Relaxed structures from a DFT study of the reaction H2O → OH* + H* (dissociative adsorption) on bare β-Ga2O3(010)

They can include metastable forms and reference structures, such as a clean host or a free molecule. Learned potentials proposed many of the starting structures, and made any amorphous part.

A slab (Ga48H2O73), relaxed in r2SCAN+rVV10 with the first 40 atoms held:
123
Lattice="11.595 0 0 -2.9132 11.8541 0 0 0 22.5" pbc="T T F"
O 1.456 0.069 6.014
O 7.253 0.069 6.014
O 1.499 3.641 6.036
O 7.296 3.641 6.036
O 4.134 3.983 6
O 9.931 3.983 6
O -1.263 7.878 6
O 4.535 7.878 6
O 1.372 8.219 6.035
O 7.17 8.219 6.035
O 1.416 11.791 6.014
O 7.213 11.791 6.014
Ga 1.415 1.8 6.404
Ga 7.213 1.8 6.404
Ga -0.049 4.481 6.366
Ga 5.748 4.481 6.366
Ga 2.92 7.38 6.366
Ga 8.718 7.38 6.366
Ga 1.456 10.06 6.404
Ga 7.253 10.06 6.404
Ga 4.34 0.983 7.488
Ga 10.137 0.983 7.488
Ga 3.006 4.064 7.471
Ga 8.803 4.064 7.471
Ga -0.135 7.796 7.471
Ga 5.663 7.796 7.471
Ga -1.469 10.877 7.488
Ga 4.329 10.877 7.488
O 0.099 5.854 7.574
O 5.896 5.854 7.574
O 2.772 6.006 7.574
O 8.57 6.006 7.574
O 0.068 2.008 7.723
O 5.866 2.008 7.723
O 2.818 2.07 7.684
O 8.616 2.07 7.684
O 0.053 9.79 7.684
O 5.85 9.79 7.684
O 2.803 9.852 7.723
O 8.6 9.852 7.723
O 4.297 0.014 9.11
O 7.295 0 9.084
O 10.089 -0.001 9.087
O 1.553 3.878 9.128
O 7.354 3.886 9.124
O 4.178 4.079 9.053
O 9.98 4.075 9.061
O -1.32 7.789 9.06
O 4.481 7.797 9.064
O 1.302 7.985 9.128
O 7.104 7.984 9.128
O -1.416 11.849 9.087
Ga 7.127 1.911 9.243
Ga 0.003 4.923 9.198
Ga 5.797 4.924 9.197
Ga 2.861 6.949 9.191
Ga 8.655 6.937 9.194
Ga 1.544 9.963 9.232
Ga 7.342 9.95 9.238
Ga 1.329 1.904 9.253
Ga 2.991 4.026 10.546
Ga -0.141 7.822 10.548
Ga 10.119 1.012 10.599
Ga 8.794 4.017 10.555
Ga 5.658 7.838 10.56
Ga -1.453 10.85 10.598
Ga 4.343 10.858 10.595
Ga 4.32 1.021 10.652
O 0.155 1.831 10.75
O 5.949 1.854 10.725
O 2.762 2.046 10.665
O 8.57 2.051 10.653
O 0.031 5.925 10.721
O 2.818 5.943 10.699
O 5.831 5.941 10.708
O 8.64 5.934 10.708
O 0.104 9.791 10.678
O 5.895 9.806 10.685
O 2.744 9.961 10.725
O 8.527 9.987 10.73
O 4.254 3.962 12.018
O 1.515 3.846 12.112
O 7.314 3.868 12.09
O 10.059 3.911 12.079
O -1.391 7.953 12.09
O 1.375 7.997 12.148
O 4.384 7.96 12.115
O 7.148 7.99 12.109
O 4.241 0.028 12.22
O 10 0.067 12.217
O -1.356 11.737 12.235
O 4.404 11.758 12.235
Ga 7.043 1.88 12.342
Ga 0 4.921 12.317
Ga 5.785 4.933 12.3
Ga 2.886 6.867 12.32
Ga 8.678 6.908 12.307
Ga 1.524 9.973 12.253
Ga 7.335 9.987 12.306
Ga 1.35 1.846 12.352
Ga 10.153 1.458 13.411
Ga 2.959 4.066 13.377
Ga 8.701 4.126 13.387
Ga -0.041 7.7 13.405
Ga 5.765 7.698 13.403
Ga -1.533 10.322 13.387
Ga 4.301 10.345 13.385
Ga 4.343 1.195 13.69
O 5.891 2.029 13.735
O 2.838 2.241 13.72
O 0.179 1.919 13.794
O 8.602 2.289 13.759
O 2.876 5.805 13.779
O 8.67 5.86 13.778
O -0.005 5.974 13.788
O 5.8 5.972 13.782
O 0.019 9.53 13.826
O 5.823 9.53 13.804
O 8.442 9.875 13.786
O 2.639 9.971 13.824
H 1.989 10.886 14.628
O 1.469 11.72 15.098
H 0.639 11.368 15.436

A slab (Ga48H2O73), relaxed in r2SCAN+rVV10 with the first 40 atoms held:
123
Lattice="11.595 0 0 -2.9132 11.8541 0 0 0 22.5" pbc="T T F"
O 1.456 0.069 6.014
O 7.253 0.069 6.014
O 1.499 3.641 6.036
O 7.296 3.641 6.036
O 4.134 3.983 6
O 9.931 3.983 6
O -1.263 7.878 6
O 4.535 7.878 6
O 1.372 8.219 6.035
O 7.17 8.219 6.035
O 1.416 11.791 6.014
O 7.213 11.791 6.014
Ga 1.415 1.8 6.404
Ga 7.213 1.8 6.404
Ga -0.049 4.481 6.366
Ga 5.748 4.481 6.366
Ga 2.92 7.38 6.366
Ga 8.718 7.38 6.366
Ga 1.456 10.06 6.404
Ga 7.253 10.06 6.404
Ga 4.34 0.983 7.488
Ga 10.137 0.983 7.488
Ga 3.006 4.064 7.471
Ga 8.803 4.064 7.471
Ga -0.135 7.796 7.471
Ga 5.663 7.796 7.471
Ga -1.469 10.877 7.488
Ga 4.329 10.877 7.488
O 0.099 5.854 7.574
O 5.896 5.854 7.574
O 2.772 6.006 7.574
O 8.57 6.006 7.574
O 0.068 2.008 7.723
O 5.866 2.008 7.723
O 2.818 2.07 7.684
O 8.616 2.07 7.684
O 0.053 9.79 7.684
O 5.85 9.79 7.684
O 2.803 9.852 7.723
O 8.6 9.852 7.723
O 4.293 0.003 9.088
O 7.289 0.006 9.082
O 10.088 0.002 9.089
O 1.556 3.881 9.129
O 7.36 3.881 9.119
O 4.178 4.071 9.058
O 9.986 4.069 9.06
O -1.308 7.789 9.063
O 4.497 7.79 9.084
O 1.317 7.979 9.13
O 7.11 7.982 9.133
O -1.422 11.85 9.093
Ga 1.322 1.906 9.247
Ga 7.124 1.911 9.239
Ga 0.005 4.925 9.196
Ga 5.8 4.919 9.188
Ga 2.878 6.939 9.203
Ga 8.66 6.948 9.185
Ga 7.338 9.945 9.247
Ga 1.548 9.951 9.244
Ga 8.799 4.02 10.547
Ga -0.116 7.833 10.549
Ga 4.317 1.022 10.594
Ga 10.118 1.008 10.603
Ga 2.99 4.028 10.551
Ga 5.667 7.829 10.612
Ga -1.455 10.841 10.603
Ga 4.347 10.849 10.589
O 0.14 1.86 10.74
O 5.932 1.881 10.722
O 2.754 2.047 10.664
O 8.569 2.057 10.665
O 0.043 5.929 10.714
O 2.849 5.941 10.724
O 5.838 5.918 10.699
O 8.644 5.929 10.694
O 0.107 9.803 10.675
O 5.899 9.811 10.667
O 2.735 9.987 10.736
O 8.516 10.003 10.752
O 1.501 3.852 12.112
O 4.239 3.894 12.058
O 7.31 3.863 12.098
O 10.045 3.95 12.088
O -1.375 7.945 12.075
O 1.39 7.996 12.131
O 7.162 7.989 12.105
O 4.216 0.08 12.208
O 10.031 0.095 12.233
O 4.463 7.929 12.167
O -1.377 11.762 12.235
O 4.428 11.805 12.191
Ga 1.316 1.862 12.331
Ga 7.107 1.875 12.312
Ga -0.002 4.95 12.316
Ga 5.761 4.926 12.282
Ga 2.936 6.915 12.338
Ga 8.691 6.925 12.262
Ga 1.557 9.993 12.323
Ga 7.3 10.006 12.323
Ga 4.372 1.445 13.422
Ga 10.163 1.477 13.431
Ga 2.912 4.123 13.391
Ga 8.689 4.146 13.387
Ga -0.014 7.718 13.391
Ga -1.504 10.377 13.419
Ga 4.284 10.426 13.4
Ga 5.877 7.706 13.539
O 5.852 9.655 13.686
O 0.189 1.949 13.801
O 5.984 1.954 13.784
O 2.824 2.282 13.761
O 8.619 2.315 13.777
O 2.802 5.844 13.79
O 5.724 5.92 13.754
O 8.628 5.893 13.777
O -0.063 5.992 13.793
O 0.04 9.552 13.78
O 8.475 9.868 13.806
O 2.667 9.967 13.803
H 7.77 6.989 14.847
H 7.785 8.591 14.803
O 7.229 7.801 15.028

A slab (Ga48H2O73), relaxed in r2SCAN+rVV10 with the first 40 atoms held:
123
Lattice="11.595 0 0 -2.9132 11.8541 0 0 0 22.5" pbc="T T F"
O 1.456 0.069 6.014
O 7.253 0.069 6.014
O 1.499 3.641 6.036
O 7.296 3.641 6.036
O 4.134 3.983 6
O 9.931 3.983 6
O -1.263 7.878 6
O 4.535 7.878 6
O 1.372 8.219 6.035
O 7.17 8.219 6.035
O 1.416 11.791 6.014
O 7.213 11.791 6.014
Ga 1.415 1.8 6.404
Ga 7.213 1.8 6.404
Ga -0.049 4.481 6.366
Ga 5.748 4.481 6.366
Ga 2.92 7.38 6.366
Ga 8.718 7.38 6.366
Ga 1.456 10.06 6.404
Ga 7.253 10.06 6.404
Ga 4.34 0.983 7.488
Ga 10.137 0.983 7.488
Ga 3.006 4.064 7.471
Ga 8.803 4.064 7.471
Ga -0.135 7.796 7.471
Ga 5.663 7.796 7.471
Ga -1.469 10.877 7.488
Ga 4.329 10.877 7.488
O 0.099 5.854 7.574
O 5.896 5.854 7.574
O 2.772 6.006 7.574
O 8.57 6.006 7.574
O 0.068 2.008 7.723
O 5.866 2.008 7.723
O 2.818 2.07 7.684
O 8.616 2.07 7.684
O 0.053 9.79 7.684
O 5.85 9.79 7.684
O 2.803 9.852 7.723
O 8.6 9.852 7.723
O 1.496 -0.001 9.091
O 4.292 0.003 9.094
O 7.283 0.008 9.082
O 10.09 0.008 9.092
O 1.563 3.873 9.132
O 7.366 3.884 9.122
O 4.189 4.065 9.053
O 9.988 4.082 9.062
O -1.316 7.784 9.055
O 4.498 7.788 9.071
O 1.315 7.98 9.133
O 7.115 7.983 9.136
Ga 1.326 1.904 9.241
Ga 7.127 1.915 9.241
Ga 0.015 4.926 9.198
Ga 5.808 4.918 9.187
Ga 2.879 6.949 9.187
Ga 8.658 6.935 9.2
Ga 1.538 9.949 9.25
Ga 7.34 9.95 9.253
Ga 3.017 4.012 10.545
Ga -0.148 7.838 10.547
Ga 4.333 1.001 10.612
Ga 10.12 1.01 10.609
Ga 8.81 4.038 10.555
Ga 5.687 7.836 10.592
Ga -1.456 10.839 10.601
Ga 4.351 10.833 10.577
O 0.149 1.863 10.736
O 5.93 1.894 10.727
O 2.775 2.047 10.683
O 8.572 2.066 10.663
O 0.046 5.935 10.714
O 2.827 5.917 10.688
O 5.842 5.925 10.69
O 8.635 5.945 10.726
O 0.097 9.795 10.665
O 5.897 9.809 10.652
O 2.725 10.001 10.749
O 8.519 10 10.753
O 1.527 3.869 12.126
O 4.276 3.938 12.07
O 7.33 3.873 12.111
O 10.076 3.918 12.076
O -1.395 7.931 12.082
O 4.404 7.918 12.06
O 1.384 8.005 12.135
O 4.26 0.064 12.241
O 10.041 0.093 12.235
O 7.114 8.007 12.165
O -1.328 11.784 12.215
O 4.439 11.839 12.159
Ga 1.333 1.866 12.313
Ga 7.131 1.908 12.3
Ga -0.006 4.951 12.312
Ga 5.808 4.972 12.294
Ga 2.888 6.898 12.26
Ga 8.634 6.936 12.335
Ga 1.59 9.979 12.358
Ga 7.351 9.984 12.368
Ga 4.406 1.451 13.437
Ga 10.197 1.48 13.425
Ga 2.938 4.117 13.385
Ga 8.728 4.148 13.399
Ga -0.051 7.722 13.381
Ga -1.469 10.417 13.426
Ga 4.35 10.554 13.423
Ga 5.616 7.765 13.526
O 5.872 9.674 13.695
O 6.03 1.917 13.798
O 0.225 1.952 13.795
O 2.864 2.292 13.777
O 8.65 2.312 13.773
O 2.915 5.862 13.778
O 8.748 5.873 13.794
O 0.069 5.999 13.785
O 5.865 5.991 13.754
O 0.083 9.568 13.759
O 2.773 9.919 13.824
O 8.525 9.905 13.81
H 3.715 6.935 14.778
H 3.51 8.507 14.757
O 4.175 7.806 14.962

A slab (Ga48H2O73), relaxed in r2SCAN+rVV10 with the first 40 atoms held:
123
Lattice="11.595 0 0 -2.9132 11.8541 0 0 0 22.5" pbc="T T F"
O 1.456 0.069 6.014
O 7.253 0.069 6.014
O 1.499 3.641 6.036
O 7.296 3.641 6.036
O 4.134 3.983 6
O 9.931 3.983 6
O -1.263 7.878 6.001
O 4.535 7.878 6.001
O 1.372 8.219 6.035
O 7.17 8.219 6.035
O 1.416 11.791 6.014
O 7.213 11.791 6.014
Ga 1.415 1.8 6.404
Ga 7.212 1.8 6.404
Ga -0.049 4.481 6.366
Ga 5.748 4.481 6.366
Ga 2.92 7.38 6.366
Ga 8.718 7.38 6.366
Ga 1.456 10.06 6.404
Ga 7.253 10.06 6.404
Ga 4.34 0.983 7.488
Ga 10.137 0.983 7.488
Ga 3.006 4.064 7.47
Ga 8.803 4.064 7.47
Ga -0.135 7.796 7.471
Ga 5.663 7.796 7.471
Ga -1.469 10.877 7.488
Ga 4.329 10.877 7.488
O 0.099 5.854 7.574
O 5.896 5.854 7.574
O 2.772 6.006 7.574
O 8.57 6.006 7.574
O 0.068 2.008 7.723
O 5.866 2.008 7.723
O 2.818 2.07 7.684
O 8.616 2.07 7.684
O 0.053 9.79 7.684
O 5.85 9.79 7.684
O 2.803 9.852 7.722
O 8.6 9.852 7.722
O 4.298 0.014 9.108
O 7.294 0.001 9.084
O 10.09 0 9.088
O 1.558 3.878 9.123
O 7.351 3.884 9.127
O 4.183 4.08 9.052
O 9.98 4.071 9.059
O -1.321 7.788 9.055
O 4.481 7.798 9.064
O 1.302 7.984 9.124
O 7.106 7.986 9.131
O -1.417 11.845 9.093
Ga 7.125 1.91 9.245
Ga 0.004 4.916 9.193
Ga 5.799 4.93 9.2
Ga 2.86 6.949 9.19
Ga 8.655 6.936 9.193
Ga 1.544 9.962 9.235
Ga 7.345 9.952 9.242
Ga 1.331 1.902 9.251
Ga 2.995 4.028 10.542
Ga -0.141 7.818 10.54
Ga 4.319 1.02 10.646
Ga 10.121 1.012 10.599
Ga 8.795 4.013 10.551
Ga 5.658 7.848 10.558
Ga -1.45 10.849 10.612
Ga 4.341 10.858 10.593
O 0.152 1.842 10.747
O 5.948 1.85 10.732
O 8.57 2.049 10.655
O 2.765 2.051 10.662
O 0.037 5.919 10.711
O 2.829 5.945 10.699
O 8.629 5.926 10.703
O 5.832 5.95 10.711
O 0.103 9.79 10.674
O 5.894 9.807 10.681
O 2.74 9.964 10.732
O 8.528 9.993 10.738
O 4.258 3.964 12.018
O 1.516 3.856 12.106
O 7.311 3.863 12.095
O 10.057 3.912 12.077
O -1.391 7.921 12.064
O 1.379 7.988 12.136
O 4.387 7.976 12.124
O 7.161 8.001 12.121
O 4.236 0.029 12.218
O 10.005 0.068 12.219
O -1.353 11.765 12.237
O 4.405 11.755 12.236
Ga 1.347 1.864 12.349
Ga 7.044 1.876 12.348
Ga -0.003 4.926 12.312
Ga 5.788 4.937 12.3
Ga 2.89 6.874 12.318
Ga 8.679 6.897 12.302
Ga 1.506 9.966 12.263
Ga 7.365 9.992 12.324
Ga 10.155 1.46 13.41
Ga 2.959 4.081 13.372
Ga 8.702 4.124 13.385
Ga -0.052 7.7 13.382
Ga 5.775 7.704 13.405
Ga 4.297 10.323 13.367
Ga -1.503 10.407 13.455
Ga 4.338 1.21 13.659
O 2.838 2.258 13.715
O 0.177 1.934 13.793
O 5.897 2.025 13.753
O 8.603 2.287 13.764
O 2.883 5.816 13.781
O 8.665 5.856 13.779
O -0.003 5.977 13.784
O 5.802 5.976 13.782
O 0.033 9.532 13.76
O 5.831 9.535 13.812
O 8.473 9.907 13.807
O 2.633 9.98 13.835
H 1.949 10.893 14.63
O 1.372 11.714 15.058
H 4.71 0.149 15.872

A slab (Ga48H2O73), relaxed in r2SCAN+rVV10 with the first 40 atoms held:
123
Lattice="11.595 0 0 -2.9132 11.8541 0 0 0 22.5" pbc="T T F"
O 1.456 0.069 6.014
O 7.253 0.069 6.014
O 1.499 3.641 6.036
O 7.296 3.641 6.036
O 4.134 3.983 6
O 9.931 3.983 6
O -1.263 7.878 6
O 4.535 7.878 6
O 1.372 8.219 6.035
O 7.17 8.219 6.035
O 1.416 11.791 6.014
O 7.213 11.791 6.014
Ga 1.415 1.8 6.404
Ga 7.213 1.8 6.404
Ga -0.049 4.481 6.366
Ga 5.748 4.481 6.366
Ga 2.92 7.38 6.366
Ga 8.718 7.38 6.366
Ga 1.456 10.06 6.404
Ga 7.253 10.06 6.404
Ga 4.34 0.983 7.488
Ga 10.137 0.983 7.488
Ga 3.006 4.064 7.471
Ga 8.803 4.064 7.471
Ga -0.135 7.796 7.471
Ga 5.663 7.796 7.471
Ga -1.469 10.877 7.488
Ga 4.329 10.877 7.488
O 0.099 5.854 7.574
O 5.896 5.854 7.574
O 2.772 6.006 7.574
O 8.57 6.006 7.574
O 0.068 2.008 7.723
O 5.866 2.008 7.723
O 2.818 2.07 7.684
O 8.616 2.07 7.684
O 0.053 9.79 7.684
O 5.85 9.79 7.684
O 2.803 9.852 7.723
O 8.6 9.852 7.723
O 4.184 4.082 9.046
O -1.333 7.806 9.04
O 4.463 7.781 9.05
O 10.092 0.019 9.112
O 1.54 3.878 9.146
O 7.369 3.883 9.102
O 9.99 4.087 9.052
O 7.091 7.983 9.111
O 1.384 11.845 9.082
O 4.371 11.833 9.113
O -1.416 11.853 9.095
Ga 7.141 1.894 9.241
Ga 0.005 4.94 9.207
Ga 5.813 4.908 9.184
Ga 2.857 6.917 9.203
Ga 8.642 6.951 9.181
O 1.312 7.988 9.156
Ga 1.565 9.952 9.24
Ga 7.338 9.969 9.244
Ga 1.311 1.904 9.275
Ga 3.01 3.983 10.532
Ga 8.795 4.037 10.531
Ga 5.655 7.819 10.528
Ga -0.181 7.867 10.521
Ga 4.325 1.032 10.568
O 2.79 2.066 10.609
O 8.561 2.069 10.648
Ga -1.452 10.874 10.62
Ga 10.088 0.998 10.67
O 5.929 1.899 10.714
O 2.796 5.888 10.71
O 5.813 5.91 10.697
O 0.057 5.982 10.713
O 8.644 5.955 10.691
O 0.111 9.809 10.694
O 5.903 9.779 10.663
O 8.553 9.964 10.726
Ga 4.372 10.84 10.654
O 0.13 1.819 10.781
O 2.74 10.007 10.755
O 10.046 3.996 12.023
O 4.409 7.869 12.03
O 4.209 3.892 12.099
O 7.286 3.903 12.066
O -1.365 7.964 12.091
O 7.182 7.967 12.098
O 4.227 0.089 12.202
O 1.4 3.807 12.188
O 1.478 8.082 12.248
O 4.394 11.845 12.221
O 7.067 11.833 12.222
Ga 7.093 1.936 12.316
Ga 5.748 4.929 12.3
Ga -0.042 4.995 12.313
Ga 2.902 6.861 12.302
Ga 8.703 6.896 12.308
Ga 7.385 9.927 12.31
Ga 1.58 10.044 12.279
O -1.36 11.796 12.25
Ga 1.078 1.85 12.48
Ga 5.738 7.683 13.346
Ga 4.296 1.515 13.37
Ga 2.833 4.105 13.396
Ga 8.721 4.124 13.352
Ga -0.006 7.764 13.385
Ga -1.474 10.429 13.455
O 8.563 2.321 13.648
Ga 9.924 1.099 13.739
O 5.846 9.464 13.744
Ga 4.678 10.855 13.718
O 5.915 1.975 13.767
O 2.722 2.267 13.792
O 2.85 5.837 13.791
O 8.683 5.852 13.778
O 0.008 6.041 13.791
O 5.772 5.966 13.778
O 0.12 9.624 13.791
O 8.509 9.899 13.817
O -0.036 1.748 13.923
O 2.893 10.25 13.851
H 2.616 9.727 14.61
O 5.917 11.795 14.866
H 6.463 11.043 15.151

A slab (Ga48H2O73), relaxed in r2SCAN+rVV10 with the first 40 atoms held:
123
Lattice="11.595 0 0 -2.9132 11.8541 0 0 0 22.5" pbc="T T F"
O 1.456 0.069 6.014
O 7.253 0.069 6.014
O 1.499 3.641 6.036
O 7.296 3.641 6.036
O 4.134 3.983 6
O 9.931 3.983 6
O -1.263 7.878 6
O 4.535 7.878 6
O 1.372 8.219 6.035
O 7.17 8.219 6.035
O 1.416 11.791 6.014
O 7.213 11.791 6.014
Ga 1.415 1.8 6.404
Ga 7.213 1.8 6.404
Ga -0.049 4.481 6.366
Ga 5.748 4.481 6.366
Ga 2.92 7.38 6.366
Ga 8.718 7.38 6.366
Ga 1.456 10.06 6.404
Ga 7.253 10.06 6.404
Ga 4.34 0.983 7.488
Ga 10.137 0.983 7.488
Ga 3.006 4.064 7.471
Ga 8.803 4.064 7.471
Ga -0.135 7.796 7.471
Ga 5.663 7.796 7.471
Ga -1.469 10.877 7.488
Ga 4.329 10.877 7.488
O 0.099 5.854 7.574
O 5.896 5.854 7.574
O 2.772 6.006 7.574
O 8.57 6.006 7.574
O 0.068 2.008 7.723
O 5.866 2.008 7.723
O 2.818 2.07 7.684
O 8.616 2.07 7.684
O 0.053 9.79 7.684
O 5.85 9.79 7.684
O 2.803 9.852 7.723
O 8.6 9.852 7.723
O 9.98 4.075 9.043
O -1.331 7.776 9.043
O 4.292 0.02 9.114
O 7.28 0.018 9.063
O 1.569 3.885 9.114
O 4.191 4.104 9.059
O 4.486 7.782 9.065
O 1.294 7.979 9.107
O 7.125 7.981 9.145
O -1.421 11.838 9.109
O 7.185 11.845 9.088
O 7.325 3.879 9.165
Ga 0.01 4.905 9.181
Ga 5.798 4.966 9.219
Ga 8.659 6.911 9.201
Ga 2.856 6.955 9.181
Ga 1.525 9.967 9.218
Ga 1.331 1.893 9.252
Ga 7.111 1.913 9.28
Ga 7.35 9.955 9.267
Ga 2.992 4.043 10.535
Ga 8.816 3.958 10.535
Ga -0.145 7.804 10.513
Ga 5.681 7.893 10.541
Ga 4.317 10.864 10.55
Ga 10.121 0.981 10.612
O 8.596 2.037 10.615
O 2.766 2.081 10.647
O 5.848 9.792 10.609
Ga 4.289 1.016 10.665
O 0.125 1.876 10.735
O 0.033 5.908 10.693
O 8.597 5.869 10.697
O 2.876 5.981 10.711
O 5.828 6 10.747
O 0.088 9.781 10.652
O 2.722 9.949 10.717
Ga -1.444 10.873 10.665
O 5.952 1.772 10.8
O 8.542 10.003 10.766
O 4.239 3.991 12.02
O -1.386 7.863 12.012
O 1.479 3.906 12.084
O 10.019 3.904 12.091
O 1.395 7.979 12.099
O 1.555 0.003 12.225
O 10.016 0.007 12.236
O 7.203 3.754 12.18
O 7.273 8.041 12.174
O 4.427 8.123 12.246
Ga 1.434 9.955 12.199
O 4.388 11.644 12.244
O 1.284 11.847 12.22
Ga 1.283 1.925 12.339
Ga -0.05 4.95 12.309
Ga 5.777 4.938 12.307
Ga 8.717 6.829 12.292
Ga 2.925 6.932 12.309
Ga 6.886 1.755 12.51
Ga 7.666 9.997 12.487
Ga 4.47 10.066 13.164
Ga -0.079 7.727 13.342
Ga 10.101 1.388 13.438
Ga 8.638 4.052 13.378
Ga 2.924 4.159 13.351
Ga 5.934 7.692 13.459
Ga 4.088 1.082 13.741
O 2.762 2.371 13.693
O 0.137 9.527 13.68
O 0.111 1.935 13.805
O 8.526 2.202 13.76
O 8.618 5.792 13.768
O 2.884 5.891 13.778
O -0.033 6.007 13.777
O 5.775 5.974 13.789
O 2.742 10.001 13.76
Ga -1.218 10.795 13.767
O 5.724 1.74 13.914
O 5.993 9.498 13.923
O 8.771 10.052 13.927
H 2.447 9.443 14.487
O 2.8 0.074 14.859
H 2.266 0.823 15.17

A slab (Ga48H2O73), relaxed in r2SCAN+rVV10 with the first 40 atoms held:
123
Lattice="11.595 0 0 -2.9132 11.8541 0 0 0 22.5" pbc="T T F"
O 1.456 0.069 6.014
O 7.253 0.069 6.014
O 1.499 3.641 6.036
O 7.296 3.641 6.036
O 4.134 3.983 6
O 9.931 3.983 6
O -1.263 7.878 6.001
O 4.535 7.878 6.001
O 1.372 8.219 6.035
O 7.17 8.219 6.035
O 1.416 11.791 6.014
O 7.213 11.791 6.014
Ga 1.415 1.8 6.404
Ga 7.212 1.8 6.404
Ga -0.049 4.481 6.366
Ga 5.748 4.481 6.366
Ga 2.92 7.38 6.366
Ga 8.718 7.38 6.366
Ga 1.456 10.06 6.404
Ga 7.253 10.06 6.404
Ga 4.34 0.983 7.488
Ga 10.137 0.983 7.488
Ga 3.006 4.064 7.47
Ga 8.803 4.064 7.47
Ga -0.135 7.796 7.471
Ga 5.663 7.796 7.471
Ga -1.469 10.877 7.488
Ga 4.329 10.877 7.488
O 0.099 5.854 7.574
O 5.896 5.854 7.574
O 2.772 6.006 7.574
O 8.57 6.006 7.574
O 0.068 2.008 7.723
O 5.866 2.008 7.723
O 2.818 2.07 7.684
O 8.616 2.07 7.684
O 0.053 9.79 7.684
O 5.85 9.79 7.684
O 2.803 9.852 7.722
O 8.6 9.852 7.722
O 4.189 4.081 9.043
O -1.327 7.805 9.041
O 10.087 0.024 9.118
O 7.371 3.882 9.106
O 9.991 4.083 9.051
O 4.464 7.777 9.05
O 7.093 7.983 9.106
O 1.384 11.845 9.08
O 4.366 11.839 9.106
O -1.417 11.853 9.096
Ga 7.137 1.895 9.24
O 1.541 3.873 9.15
Ga 0.007 4.936 9.205
Ga 5.816 4.911 9.184
Ga 2.859 6.912 9.205
Ga 8.645 6.953 9.179
O 1.314 7.985 9.152
Ga 1.56 9.951 9.235
Ga 7.333 9.971 9.246
Ga 1.306 1.902 9.282
Ga 3.023 3.977 10.53
Ga 8.798 4.042 10.53
Ga 5.658 7.824 10.529
Ga -0.167 7.861 10.521
Ga 4.324 1.031 10.567
O 2.791 2.067 10.607
O 5.897 9.78 10.646
Ga 4.366 10.834 10.639
Ga -1.456 10.874 10.623
Ga 10.082 0.991 10.684
O 5.922 1.913 10.712
O 8.556 2.07 10.665
O 2.803 5.879 10.713
O 5.807 5.911 10.697
O 0.066 5.973 10.71
O 8.639 5.958 10.69
O 0.11 9.813 10.691
O 2.735 9.998 10.744
O 8.543 9.979 10.73
O 0.126 1.808 10.794
O 10.045 4.004 12.02
O 4.405 7.877 12.033
O 4.219 3.882 12.111
O 7.278 3.907 12.079
O -1.355 7.958 12.076
O 7.173 7.968 12.079
O 4.231 0.091 12.199
O 1.39 3.789 12.21
O 1.467 8.066 12.223
O 4.383 11.843 12.192
Ga 7.101 1.937 12.3
Ga 5.746 4.948 12.306
Ga -0.038 4.994 12.311
Ga 2.904 6.859 12.301
Ga 8.703 6.917 12.299
Ga 7.387 9.926 12.329
Ga 1.574 10.037 12.266
O -1.355 11.798 12.256
O 7.053 11.832 12.251
Ga 1.067 1.838 12.5
Ga 8.723 4.16 13.347
Ga 5.742 7.713 13.346
Ga 4.314 1.514 13.371
Ga 2.832 4.098 13.4
Ga -0.008 7.759 13.38
Ga -1.458 10.425 13.456
O 8.58 2.368 13.677
O 5.872 9.51 13.701
Ga 4.655 10.843 13.699
Ga 9.906 1.084 13.758
O 5.951 1.917 13.788
O 2.739 2.261 13.805
O 2.848 5.832 13.787
O 8.679 5.883 13.776
O 0.007 6.037 13.792
O 5.768 5.992 13.779
O 0.137 9.617 13.783
O 8.549 9.83 13.789
O 2.883 10.211 13.822
O -0.044 1.71 13.948
H 2.587 9.716 14.593
O 8.537 0.118 14.867
H 7.993 0.899 15.068
